Computed values

DFT-r2SCAN run on PtRuYGe2 [I-4m2, no. 119] finished: bulk modulus = 151 GPa
DFT-r2SCAN run on ZrHf4C5 [I4/m, no. 87] finished: bulk modulus = 243 GPa
DFT-r2SCAN run on Hf2Co2Ir2GaAl [P-4m2] finished: bulk modulus = 197 GPa
r²SCAN+rVV10 run on TiBa2S4 [P21/c, no. 14] finished: bulk modulus = 39 GPa